Computed values

Os (osmium) (P63/mmc, hexagonal), F interstitial (F_i), P_HF = P_H2 = 1 bar, solid solution only, compounds not considered by r2SCAN (remark: not checked against measurements) → common logarithm of the equilibrium F-to-host atom ratio in solid solution at 100 °C -109.1, common logarithm of the equilibrium F-to-host atom ratio in solid solution at 400 °C -62.7, common logarithm of the equilibrium F-to-host atom ratio in solid solution at 800 °C -41.1
Co (cobalt) (P63/mmc, hexagonal), F interstitial (F_i), FM, p(HF) = p(H2) = 1 bar, compound formation neglected by RPBE (remark: not checked against measurements) → common logarithm of the equilibrium F-to-host atom ratio in solid solution at 100 °C -62.6, common logarithm of the equilibrium F-to-host atom ratio in solid solution at 400 °C -36.7, common logarithm of the equilibrium F-to-host atom ratio in solid solution at 800 °C -24.6
Nb (niobium) (Im-3m, cubic), F interstitial (F_i), P_HF = P_H2 = 1 bar, solid solution only, compounds not considered by PBEsol on rescaled r2SCAN geometries (remark: not checked against measurements) → common logarithm of the equilibrium F-to-host atom ratio in solid solution at 100 °C -17.8, common logarithm of the equilibrium F-to-host atom ratio in solid solution at 400 °C -11.6, common logarithm of the equilibrium F-to-host atom ratio in solid solution at 800 °C -8.7
Nb4N3 (I4/mmm, tetragonal), F interstitial (F_i), F_N plus the kicked-out N atom, p_F2 = 1 bar, competing compounds not considered by PBEsol on rescaled r2SCAN geometries (remark: not checked against measurements; the lowest interstitial has a host atom off its site, which may take a high barrier to reach; beyond the dilute limit, so only a formal value) → common logarithm of the equilibrium F-to-host atom ratio in solid solution at 100 °C 9.3, common logarithm of the equilibrium F-to-host atom ratio in solid solution at 400 °C 3.4, common logarithm of the equilibrium F-to-host atom ratio in solid solution at 800 °C 0.8